First-principles data

Formula; System; Method; Remark; q(EF = E_VBM), a-HfO2 [e]; Equilibrium charge state at EF = EC in a-HfO2 [e]
defect complex of an oxygen vacancy and an added fluorine atom near the a-HfO2/a-SiO2 heterointerface; 0.3 Å into the amorphous HfO2 from interface 1; r2SCAN; "one site in one model; shallow levels aren't counted; its depth differs with its charge"; 1; -1